Simulation summary

* oxygen interstitial in low-density a-InGaZnO$_{4}$ with a density of 5.53 g cm⁻³, at a site where it rests at charge 0 as a peroxide ion, with O bonded to Zn at 1.98 Å, In at 2.17 Å, and O bonded to Ga at 1.99 Å, Zn at 2.05 Å, In at 2.57 Å: DD-PBE0 (remark: a learned potential made the glass; not checked against measurements, and a related check on crystals missed; a single hole may be bound too weakly; one site in one model) (0/1−) CTL below the CBM 0.74 eV, (1−/2−) CTL below the CBM 1.96 eV, acceptor ionization energy (0/1−) 3.04 eV, (1−/2−) CTL above the VBM 1.82 eV